{"formula": "IPZn2", "case": "atomically thin sheet, 2L, parallel, top-layer I over bottom-layer P", "xc": "PBE+D3(BJ)", "remark": "doubtful", "electron affinity [eV]": 3.68}
{"formula": "InSe", "case": "atomically thin sheet, bilayer, 180° twist, Se on top of Se", "xc": "PBE+D3", "electron affinity [eV]": 4.55}
{"formula": "Ga2SeS", "case": "sheet", "xc": "PBE+D3(BJ)", "remark": "doubtful", "electron affinity [eV]": 3.66}
{"formula": "InSbSe2Te", "case": "atomically thin sheet, double layer, interlayer rotation 180°, Te at the Se top site", "xc": "PBE+D3(BJ)", "remark": "doubtful", "electron affinity [eV]": 5.57}
{"formula": "InSbSeTe2", "case": "sheet, two layers, turned 180°, Te over Se", "xc": "HSE06@PBE", "remark": "doubtful", "electron affinity [eV]": 4.96}
{"formula": "GaS", "case": "sheet, two layers, turned 180°, S over a hollow", "xc": "SCAN", "electron affinity [eV]": 3.76}
{"formula": "O2Pt", "case": "atomically thin sheet, bilayer, one layer rotated by 180°, O over deeper-lying O", "xc": "PBE+D3(BJ)", "electron affinity [eV]": 5.47}
{"formula": "InTe", "case": "atomically thin sheet", "xc": "r2SCAN+rVV10", "electron affinity [eV]": 3.75}
{"formula": "BiSbSe2Te", "case": "sheet, two layers, parallel, Se over Te", "xc": "HSE06", "remark": "doubtful: the result may have an error that comes from the set-up or the analysis", "electron affinity [eV]": 4.78}
{"formula": "ordered In0.5Ga0.5S", "case": "atomically thin sheet, double layer, interlayer rotation 180°, S at the In top site", "xc": "LDA", "remark": "doubtful", "electron affinity [eV]": 5.12}
{"formula": "GaSe", "case": "atomically thin sheet, 2L, parallel, top-layer Se over bottom-layer Ga", "xc": "LAK", "electron affinity [eV]": 3.38}
{"formula": "AlCdInS4", "case": "atomically thin sheet, bilayer, 180° twist, S on top of S", "xc": "PBE+D3(BJ)", "remark": "doubtful", "electron affinity [eV]": 4.16}
{"formula": "SeTeW", "case": "atomically thin sheet", "xc": "HSE06", "remark": "doubtful", "electron affinity [eV]": 3.72}
{"formula": "MoTe2", "case": "atomically thin sheet", "xc": "rev-vdW-DF2", "electron affinity [eV]": 3.97}
{"formula": "Ge2SbScSe5", "case": "atomically thin sheet", "xc": "LDA", "remark": "doubtful", "electron affinity [eV]": 4.30}
{"formula": "PtS2", "case": "atomically thin sheet, 2L, parallel, top-layer S over bottom-layer Pt", "xc": "HSE06@PBE", "electron affinity [eV]": 4.51}
{"formula": "MoSSe", "case": "atomically thin sheet, 2L, parallel, top-layer S over bottom-layer Se", "xc": "r2SCAN", "remark": "doubtful", "electron affinity [eV]": 3.69}
{"formula": "InS", "case": "sheet, two layers, turned 180°, S over a hollow", "xc": "HSE06@PBE", "electron affinity [eV]": 4.48}
{"formula": "Bi2S3", "case": "atomically thin sheet, double layer, interlayer rotation 180°, S at the Bi top site", "xc": "SCAN", "electron affinity [eV]": 5.29}
{"formula": "GaSbSe2Te", "case": "atomically thin sheet", "xc": "PBEsol+D3", "remark": "doubtful", "electron affinity [eV]": 4.19}
{"formula": "GeBi2SeTe3", "case": "sheet", "xc": "HSE06", "remark": "doubtful", "electron affinity [eV]": 4.35}
{"formula": "Bi2Te3", "case": "atomically thin sheet, bilayer, 180° twist, Te on top of Te", "xc": "HSEsol", "electron affinity [eV]": 4.36}
{"formula": "SSeSn", "case": "atomically thin sheet, 2L, parallel, top-layer S over bottom-layer Se", "xc": "LDA", "remark": "doubtful", "electron affinity [eV]": 5.35}
{"formula": "Te2W", "case": "atomically thin sheet, 2L, θ = 180°, Te-over-hollow registry", "xc": "SCAN", "electron affinity [eV]": 3.61}
{"formula": "CuI", "case": "atomically thin sheet", "xc": "PBE+D3(BJ)", "electron affinity [eV]": 2.62}
{"formula": "ordered GaTe0.5Se0.5", "case": "atomically thin sheet, parallel-stacked bilayer with Te in the hollow position", "xc": "LDA", "remark": "doubtful", "electron affinity [eV]": 4.60}
{"formula": "PtSe2", "case": "sheet, two layers, turned 180°, Se over a deeper Se", "xc": "HSE06", "remark": "doubtful", "electron affinity [eV]": 4.41}
{"formula": "BiSbSeTe2", "case": "sheet, two layers, parallel, Te over Te", "xc": "r2SCAN+rVV10", "remark": "doubtful", "electron affinity [eV]": 4.30}
{"formula": "SSeZr", "case": "atomically thin sheet, double layer, interlayer rotation 180°, Se at the Zr top site", "xc": "r2SCAN", "remark": "doubtful", "electron affinity [eV]": 5.17}
{"formula": "MoS2", "case": "sheet, two layers, turned 180°, S over a hollow", "xc": "PBE", "electron affinity [eV]": 4.16}
{"formula": "GaTe", "case": "atomically thin sheet, double layer, interlayer rotation 180°, Te at the Ga top site", "xc": "r2SCAN", "electron affinity [eV]": 4.02}
{"formula": "MoSeTe", "case": "atomically thin sheet, double layer, interlayer rotation 180°, Te at the Mo top site", "xc": "vdW-DF", "remark": "doubtful", "electron affinity [eV]": 5.40}